First-principles data

Q: What does HISS+SOC give for a (11-20)-oriented trigonal Cs2Y2S3Te surface (P3m1) (d_slab = 4.1 Å)?
A: The calculated smallest direct gap is 3.440 eV.